1. rhombohedral Ba9W7O27 (space group #166): r²SCAN (remark: the magnetic order is undecided) maximum magnetic moment on an individual atom 0.31 μ_B, net magnetization 0.02 T, magnitude of the spin polarization at the Fermi level 12 %